DFT results

tetragonal ZrSiSe4 (P-4m2), under 4 GPa pressure by PBEsol -> dilatation ΔV/V -4.981 %
rhombohedral RuNiSi4 (R-3m), under 7.5 GPa pressure by r2SCAN -> DOS within ~0.2 eV of EF 0.294 states/eV per atom